{"formula": "Ca3CeMn4O12", "sg": "Pm", "xc": "r²SCAN+U", "magnetic moment [μ_B/atom]": 0.70}
{"formula": "Ag2AuSb", "sg": "P4/mmm", "xc": "r2SCAN meta-GGA", "bulk resistivity times mean free path along the axis where the product is largest [×10⁻¹⁶ Ω m²]": 11.9}
{"formula": "KTlSe", "sg": "P21/m", "xc": "r²SCAN+rVV10", "calculated bandgap [eV]": 1.69}
{"formula": "Ir2SnSi2", "sg": "I4/mmm", "xc": "HSE06 hybrid DFT", "calculated bandgap [eV]": 0.00}
{"formula": "Y2AuZn3", "sg": "Fmmm", "xc": "r2SCAN meta-GGA", "mean Bader charge on yttrium atoms [e]": 1.70, "mean Bader charge on gold atoms [e]": -1.61, "mean Bader charge on zinc atoms [e]": -0.60}
{"formula": "Ca2PdCu4Ga3", "sg": "P-4m2", "xc": "r2SCAN meta-GGA", "reflectivity (450 nm) [%]": 59, "reflectivity (550 nm) [%]": 68, "reflectivity (633 nm) [%]": 75, "reflectivity (650 nm) [%]": 77}
{"formula": "MgRh6SiP3", "sg": "P-6m2", "xc": "r2SCAN meta-GGA", "Rh 4d PDOS at EF (states/eV/Rh atom)": 0.51, "Si 3p PDOS at EF (states/eV/Si atom)": 0.14, "P 3p PDOS at EF (states/eV/P atom)": 0.28}
{"formula": "RhPtZn", "sg": "Pm", "xc": "r2SCAN meta-GGA", "imaginary dielectric function ε2 (interband only) at 3 eV": 13, "imaginary dielectric function ε2 (interband only) at 5 eV": 5.8}
{"formula": "SrEu2UO6", "sg": "P21/c", "xc": "r2SCAN meta-GGA", "Sr 4d PDOS at EF (states/eV/Sr atom)": 0.021, "Eu 5d PDOS at EF (states/eV/Eu atom)": 0.022, "Eu 4f PDOS at EF (states/eV/Eu atom)": 4.60, "U 6d PDOS at EF (states/eV/U atom)": 0.013, "U 5f PDOS at EF (states/eV/U atom)": 1.80, "O 2p PDOS at EF (states/eV/O atom)": 0.051}
{"formula": "ordered Ba0.25Ca0.75Al2", "sg": "R3m", "xc": "r2SCAN meta-GGA", "imaginary dielectric function ε2 (interband only) at 0.5 eV": 93, "imaginary dielectric function ε2 (interband only) at 0.75 eV": 47, "imaginary dielectric function ε2 (interband only) at 1 eV": 29, "imaginary dielectric function ε2 (interband only) at 1.25 eV": 19, "imaginary dielectric function ε2 (interband only) at 1.5 eV": 27, "imaginary dielectric function ε2 (interband only) at 2 eV": 17}
{"formula": "C9H16N2O3", "sg": "P-1", "xc": "r²SCAN+rVV10", "avg. Bader vol. (C) [Å³]": 8.5, "avg. Bader vol. (H) [Å³]": 5.6, "avg. Bader vol. (O) [Å³]": 16.7, "avg. Bader vol. (N) [Å³]": 10.9}
{"formula": "ZrTiAs2", "sg": "P-6m2", "xc": "r2SCAN meta-GGA", "real permittivity ε′ at 633 nm": -0.25, "imaginary part of the dielectric function at 633 nm": 15}